DFT results

Within r2SCAN+SOC, MgHg2Se3 (Imm2) is found to have a harmonic average of the effective mass of holes over crystal directions of 0.139 m_0.

Mg4ZnCd3S8 (P1) was studied in HSE, where its harmonic average of the effective mass of holes over crystal directions equals 0.586 m_0 and its E_mix (ref. MgCdS₂ and MgZnS₂, both Cm) equals 2.053 meV/atom.

Within r2SCAN+D3(BJ), hafnium zirconium titanium sulfide (HfZr₂TiS₈) (Pm) is found to have a harmonic average of the effective mass of holes over crystal directions of 0.730 m_0.

Within GGA-PBEsol, potassium azide (KN₃) (R3̄m) is found to have a harmonic average of the effective mass of holes over crystal directions of 2.167 m_0, a VRH shear modulus G of 4.28 GPa, an isotropic Young's modulus in the Voigt–Reuss–Hill (VRH) scheme of 11.94 GPa, an elastic constant C11 of 22.55 GPa and an elastic constant C12 of 10.99 GPa.

Within SCAN+rVV10, potassium indium chloride (K₄InCl₅) (I4/m) (remark: doubtful) is found to have a harmonic average of the effective mass of holes over crystal directions of 0.926 m_0.

Within PBEsol+D3(BJ), AlGa₃Ge₄Se₄ (Pm) is found to have a harmonic average of the effective mass of holes over crystal directions of 0.148 m_0.

scandium indium nitride (ScInN₂) (P3m1) was studied in GGA-PBEsol, where its harmonic average of the effective mass of holes over crystal directions equals 0.523 m_0, its VRH shear modulus G equals 41.83 GPa, its isotropic Young's modulus in the Voigt–Reuss–Hill (VRH) scheme equals 113.1 GPa, its elastic constant C11 equals 225.4 GPa and its elastic constant C12 equals 129.9 GPa.

Within GGA-PBEsol, Rb8SiGeO8 (P1) (remark: doubtful) is found to have a harmonic average of the effective mass of holes over crystal directions of 5.786 m_0.

Within r2SCAN+D3(BJ)-ATM, strontium scandium bismuth oxide (Sr₂ScBiO₆) (P2₁/c) (remark: doubtful) is found to have a harmonic average of the effective mass of holes over crystal directions of 2.752 m_0.

Within GGA-PBEsol, Sb₄SiSe₄S₄ (Imm2) (remark: doubtful) is found to have a harmonic average of the effective mass of holes over crystal directions of 0.542 m_0.

Within r²SCAN, CsRb3Cd2Sn2Te8 (P222) is found to have a harmonic average of the effective mass of holes over crystal directions of 0.667 m_0 and an E_mix (ref. Rb₂CdSnTe₄ and Cs₂CdSnTe₄, both I4̄2m) of 2.010 meV/atom.

Within LDA, magnesium zinc vanadium oxide (Mg₂ZnV₂O₈) (C2/m) is found to have a harmonic average of the effective mass of holes over crystal directions of 1.500 m_0 and an E_mix (ref. Mg₃V₂O₈ and Zn₃V₂O₈, both R3̄m) of -1.806 meV/atom.

Within HSE, AlGa₄N₃As₂ (P1) is found to have a harmonic average of the effective mass of holes over crystal directions of 1.327 m_0 and an E_mix (ref. Ga₅N₃As₂ and Al₅N₃As₂, both C2) of 9.215 meV/atom.

Within r²SCAN, YTlGeBr₆ (P312) is found to have a harmonic average of the effective mass of holes over crystal directions of 1.759 m_0.

Within GGA-PBEsol, Mg₂Cu₄SiGeS₆Se₂ (Cm) is found to have a harmonic average of the effective mass of holes over crystal directions of 0.471 m_0 and an E_mix (ref. MgCu₂SiS₃Se and MgCu₂GeS₃Se, both Cm) of 1.185 meV/atom.

K₂VCl₃F (Immm) was studied in r2SCAN+rVV10 (remark: not the ground state), where its harmonic average of the effective mass of holes over crystal directions equals 2.442 m_0 and its highest spin moment of any atom equals 2.384 μ_B.